[r²SCAN + SOC] orthorhombic Ti₂Co₃Ni₃ (Pmmm): MAE density = 0.065 MJ/m³, magnetocrystalline anisotropy energy = 0.012 meV per magnetic atom, magnetocrystalline anisotropy field μ₀H_A = 0.48 T, magnetic hardness parameter = 0.84, upper limit of the energy product = 23 kJ/m³
[r²SCAN] tetragonal Rh₄Pt₂In₂B (I4/mmm): EFG tensor eigenvalue Vzz for Pt = -10.8 ×10²¹ V/m², η of the EFG at Pt = 0.00